Computed values

compound; system; theory; remark; result
Si(110) surface with all other surface sites capped by H; reaction GeH3Cl(g) → GeH3* + Cl* (dissociative adsorption) at two bonded surface atoms (bare Si and bare Si), lateral cell area of 1.25 nm²; r2SCAN+rVV10; not checked against measurements; "adsorption energy of the reactant before it reacts (negative values mean binding) -0.54 eV; E_rxn (product vs. separated reactants) -2.81 eV"
alpha-cristobalite SiO2 (101) surface, single silanol coverage 4.9 /nm²; "reaction O-Hf(C5H5)(NMe2)2* + NH3 → O-Hf(C5H5)(NH2)(NMe2)* + HNMe2 (co-reactant's ligand exchange; following O-H* + HfCp(NMe2)3 → O-Hf(C5H5)(NMe2)2* + HNMe2; the grafted Hf is bonded to one O of the surface), lateral cell area of 1.63 nm²"; RPBE//r2SCAN+rVV10; not checked against measurements; "adsorption energy of the reactant before it reacts (negative values mean binding) -0.32 eV; best-site reaction energy including product desorption, from separated reactants to separated products (best of the sites found) -0.39 eV"